crystal	space group	theory	result
orthorhombic RhGa2O6	Pnnm	DFT-LDA	N(E) within ~0.4 eV of E_F 0.563 states/eV per atom
trigonal Hf4VSSe9	P3m1	rev-vdW-DF2	N(E) within ~0.4 eV of E_F 0.277 states/eV per atom; spin polarization near E_F 59.81 %; maximum site-projected spin moment 1.329 μ_B